Task: estimate the r²SCAN result for NbRu3Al2 in P4/mmm.
Answer: unscreened plasma energy of free electrons 4.88 eV, least unscreened plasma energy over polarisations 4.65 eV, lowest plasmon 23.37 eV, sunlight absorbed by an opaque piece 48 %, daylight through a 10 nm film 17 % and width of hyperbolic range 0.00 eV

Q: What does r²SCAN give for orthorhombic TiWSi in Pnma?
A: The unscreened plasma energy of free electrons is 3.34 eV, the least unscreened plasma energy over polarisations is 2.92 eV, the lowest plasmon is 21.12 eV, the sunlight absorbed by an opaque piece is 44 %, the daylight through a 10 nm film is 19 % and the width of hyperbolic range is 0.00 eV.